Q: What does DFT (r2SCAN) give for Ti2FeCoAl8 (I4/mmm)?
A: The volume is 14.3 Å³ per atom.

Task: estimate the r2SCAN+rVV10 result for In2PbGeTe2 (Cm) (+3% biaxial strain parallel to (001)) (remark: doubtful: differences from other cells or methods may come from unequal k-meshes, smearings or other settings; without LO-TO splitting).
Answer: top optical phonon 219 cm⁻¹

Q: What does DFT-PBEsol give for Zr4C2SbP (P-6m2)?
A: The volume is 16.4 Å³ per atom.

Task: estimate the SevenNet-0 (machine-learned potential) result for Li3AgCl4 (I-42m).
Answer: lowest optical phonon at the zone centre (negative if imaginary) 53.29 cm⁻¹